First-principles data

- melilite-type Ba$_2$ZnGe$_2$O$_7$: DFT-HSE06 E$_f$ -2.26 eV per atom
- CuAsTe [Pnma], (010) facet: r2SCAN+rVV10 specific surface energy 0.53 J m⁻²